DFT results

We ran ωB97X-D3(BJ) on the gas-phase ligand-exchange reaction Cu(acac)2 + SiCl₄ → Cu(acac)Cl + SiCl₃OC(CH₃)(CHC(CH₃)(O)) (acac: acetylacetonate) and found that its Cu–Cl internuclear separation for the new bond in the first-listed product is 2.11 angstrom, its Mayer bond order of the new Cu-Cl bond in the first product is 1.03, its charge on Cu in the first product from Hirshfeld population analysis is 0.61 e, its r(Si–O) for the bond formed in the second product is 1.72 angstrom, its MBO of the newly formed Si–O bond in product 2 is 1.65 and its Hirshfeld charge on Si in the second product is 0.38 e.